Rb4PbU3S12 (space group #229); r²SCAN+rVV10; number of electrons in occupied 4p states per Rb atom 6.0; centroid of the occupied Rb 4p PDOS (E_VBM = 0) -10.21 eV; number of electrons in occupied 6s states per Pb atom 1.8; centroid of the occupied Pb 6s PDOS (E_VBM = 0) -6.86 eV; number of electrons in occupied 6p states per Pb atom 1.6; number of electrons in occupied 6d states per U atom 3.0
Nb12NiGa3 (space group #47); r²SCAN; number of electrons in occupied 4d states per Nb atom 4.3; niobium 4d band centre (filled states only, Fermi level at zero) -2.01 eV; number of electrons in occupied 3d states per Ni atom 8.7; nickel 3d band centre (filled states only, Fermi level at zero) -2.34 eV; number of electrons in occupied 4s states per Ga atom 1.0; gallium 4s band centre (filled states only, Fermi level at zero) -7.13 eV
Y4Nb2Sn3C3 (space group C2/c); r²SCAN; number of electrons in occupied 4d states per Y atom 2.0; number of electrons in occupied 4d states per Nb atom 4.0; niobium 4d band centre (filled states only, Fermi level at zero) -2.77 eV; number of electrons in occupied 5s states per Sn atom 1.4; tin 5s band centre (filled states only, Fermi level at zero) -7.45 eV; number of electrons in occupied 5p states per Sn atom 2.8
FrMgInF6 (space group #74); r²SCAN; number of electrons in occupied 5s states per In atom 0.4; centroid of the occupied In 5s PDOS (E_VBM = 0) -4.58 eV; number of electrons in occupied 5p states per In atom 0.5; centroid of the occupied In 5p PDOS (E_VBM = 0) -2.97 eV; number of electrons in occupied 2p states per F atom 5.7; centroid of the occupied F 2p PDOS (E_VBM = 0) -1.61 eV
ScHfS3 (space group #188); r²SCAN; number of electrons in occupied 3d states per Sc atom 1.8; number of electrons in occupied 5d states per Hf atom 2.8; number of electrons in occupied 3p states per S atom 4.7; sulfur 3p band centre (filled states only, Fermi level at zero) -4.28 eV
K9BiP4S16 (space group #18); r²SCAN+rVV10; number of electrons in occupied 3p states per S atom 4.8; centroid of the occupied S 3p PDOS (E_VBM = 0) -2.00 eV
Y3Ni2Rh7 (space group #166); r²SCAN; number of electrons in occupied 4d states per Y atom 2.0; yttrium 4d band centre (filled states only, Fermi level at zero) -2.50 eV; number of electrons in occupied 3d states per Ni atom 8.8; nickel 3d band centre (filled states only, Fermi level at zero) -1.74 eV; number of electrons in occupied 4d states per Rh atom 8.3; rhodium 4d band centre (filled states only, Fermi level at zero) -2.66 eV
C11H10Cl2N4OZn (space group #43); r²SCAN+rVV10; number of electrons in occupied 3d states per Zn atom 10; centroid of the occupied Zn 3d PDOS (E_VBM = 0) -5.16 eV; number of electrons in occupied 2p states per C atom 2.7; centroid of the occupied C 2p PDOS (E_VBM = 0) -5.11 eV; number of electrons in occupied 2p states per O atom 4.7; centroid of the occupied O 2p PDOS (E_VBM = 0) -2.77 eV
La2Pt2Ga (space group #65); r²SCAN; number of electrons in occupied 5d states per La atom 2.1; lanthanum 5d band centre (filled states only, Fermi level at zero) -2.78 eV; number of electrons in occupied 4f states per La atom 0.2; lanthanum 4f band centre (filled states only, Fermi level at zero) -2.29 eV; number of electrons in occupied 5d states per Pt atom 8.9; platinum 5d band centre (filled states only, Fermi level at zero) -3.47 eV
Hg2SeIBr (space group #12); r²SCAN+rVV10; number of electrons in occupied 4p states per Br atom 5.5; centroid of the occupied Br 4p PDOS (E_VBM = 0) -2.31 eV
K2CoBr2F2 (space group #12); r²SCAN+U; number of electrons in occupied 3p states per K atom 6.0; centroid of the occupied K 3p PDOS (E_VBM = 0) -11.58 eV; number of electrons in occupied 3d states per Co atom 7.2; centroid of the occupied Co 3d PDOS (E_VBM = 0) -2.62 eV; number of electrons in occupied 4p states per Br atom 5.7; centroid of the occupied Br 4p PDOS (E_VBM = 0) -1.34 eV
MgIr2Zn3 (space group #65); r²SCAN; number of electrons in occupied 5d states per Ir atom 8.6; iridium 5d band centre (filled states only, Fermi level at zero) -2.61 eV; number of electrons in occupied 3d states per Zn atom 10; zinc 3d band centre (filled states only, Fermi level at zero) -7.46 eV